Calculated properties

amorphous InGaZnO4, O atom (bonded to 2 In, 1 Ga and 1 Zn; 3.91 Å from the defect) at an O vacancy holding one H (charge +1; as H on metal; the missing O was bonded to 1 In, 1 Ga and 1 Zn; nearest metals In at 1.9 Å, Ga at 2.3 Å, Zn at 2.4 Å, In at 2.8 Å and In at 3.4 Å)
functional: r2SCAN meta-GGA
remark: such values missed their lab check; a learned potential made the glass
¹⁷O NMR quadrupolar coupling parameter C_Q: 2.71 MHz
asymmetry parameter of the nuclear quadrupole interaction: 0.52